Computed values

Q: What does DFT-PBEsol give for tetragonal nickel(III) phosphate (I4_1md)?
A: The volume is 8.4 Å³/atom.